{"formula": "Yb3SbN", "sg": "Pm-3m", "xc": "r²SCAN", "ρ [g/cm³]": 10.06, "cohesion energy [eV atom⁻¹]": 4.00, "D(E_F) [per eV per atom]": 0.81}
{"formula": "orthorhombic Bi2GeO5", "sg": "Cmc2_1, orthorhombic", "xc": "r2SCAN+rVV10", "magnetic moment per atom [μ_B/atom]": 0.00}
{"formula": "Na6Cd2S5", "sg": "Imm2", "xc": "r²SCAN", "ρ [g/cm³]": 2.68, "energy above the lowest-energy combination of other phases [meV atom⁻¹]": 38, "cohesion energy [eV atom⁻¹]": 2.91}
{"formula": "tetragonal PON", "sg": "P4_1, tetragonal", "xc": "r²SCAN", "ρ [g/cm³]": 2.75, "energy above the lowest-energy combination of other phases [meV atom⁻¹]": 15, "cohesion energy [eV atom⁻¹]": 4.94}
{"formula": "rhombohedral Ag4V2O7", "sg": "R-3, rhombohedral", "xc": "a learned potential, which relaxed it where DFT didn't", "MLIP-relaxed volume [Å³/atom]": 19.47, "MLIP formation energy of the MLIP-relaxed structure [eV atom⁻¹]": -1.165, "energy above hull after MLIP-only relaxation [meV atom⁻¹]": 207}
{"formula": "orthorhombic Ba2Pd4GaSn", "sg": "Pmm2, orthorhombic", "xc": "r²SCAN", "magnetic moment per atom [μ_B/atom]": 0.00}
{"formula": "orthorhombic PaNbN2", "sg": "Pnma, orthorhombic", "xc": "r²SCAN", "ΔH_f [eV atom⁻¹]": -1.62}
{"formula": "anti-Th3P4-type Gd4Bi3", "xc": "r2SCAN+rVV10", "ρ [g/cm³]": 9.95, "energy above the lowest-energy combination of other phases [meV atom⁻¹]": -27, "cohesion energy [eV atom⁻¹]": 4.56, "D(E_F) [per eV per atom]": 0.21}
{"formula": "hexagonal ScRhAs", "sg": "P-62m, hexagonal", "xc": "r²SCAN", "volume [Å³/atom]": 16.3}
{"formula": "Sc10Mn3Co8Ga3", "sg": "R-3m", "xc": "r²SCAN", "ρ [g/cm³]": 5.78, "energy above the lowest-energy combination of other phases [meV atom⁻¹]": 182, "cohesion energy [eV atom⁻¹]": 4.22, "D(E_F) [per eV per atom]": 0.44}
{"formula": "monoclinic Cd2MnI6", "sg": "Pm, monoclinic", "xc": "r2SCAN+U", "volume [Å³/atom]": 37.7}
{"formula": "tetragonal Tl2HfO2F2", "sg": "I4/mmm, tetragonal", "xc": "HSE", "ΔH_f [eV atom⁻¹]": -2.52}
{"formula": "orthorhombic Ho2AlSi2", "sg": "Immm, orthorhombic", "xc": "GGA-PBE", "remark": "4f moments left out", "magnetic moment per atom [μ_B/atom]": 0.00}
{"formula": "Ta3Co2B4", "sg": "C2/m", "xc": "GGA-PBE", "magnetic moment per atom [μ_B/atom]": 0.00}
{"formula": "cubic Hf3AlO", "sg": "Pm-3m, cubic", "xc": "GGA-PBE", "ρ [g/cm³]": 11.16, "cohesion energy [eV atom⁻¹]": 6.15, "D(E_F) [per eV per atom]": 1.07}
{"formula": "LiCu(CN)2", "sg": "P31m", "xc": "r²SCAN", "ρ [g/cm³]": 2.72, "energy above the lowest-energy combination of other phases [meV atom⁻¹]": 283, "cohesion energy [eV atom⁻¹]": 5.08}